First-principles data

Crystal & Space group & System & Theory & ¹⁴N nuclear quadrupole coupling constant [MHz] & Atomic spin population (Voronoi partitioning) [electrons] \\
\hline
β-N4Si3 & P6_3/m & Y atom occupying a Si lattice site, charge 0, spin 1/2, about Cs symmetry, nucleus: N with 3 Si at 1.71 to 1.74 Å, 2.71 Å from the atom with the most spin, mean of 2 alike & r²SCAN on HSE06 geometries & -2.12 & 0.030 \\